α-cristobalite SiO<sub>2</sub>(101) with a single-silanol density of 4.9 nm⁻², reaction O-AlCl(OH)* + H2O → O-Al(OH)2* + HCl (co-reactant's ligand exchange; following O-H* + AlCl3 → O-AlCl2* + HCl and then O-AlCl2* + H2O → O-AlCl(OH)* + HCl; the grafted Al is bonded to one O and one OH of the surface), 1.63 nm² supercell
functional: r²SCAN+rVV10
highest occupied level of the slab relative to the vacuum level before the reaction: -8.03 eV
E<sub>LUMO</sub> of the slab vs. vacuum (before the step): -1.67 eV
vacuum-referenced highest occupied level of the reacted slab once any volatile product has desorbed: -7.58 eV
lowest unoccupied orbital energy of the slab on the vacuum scale after the step, once any gaseous product has left: -1.38 eV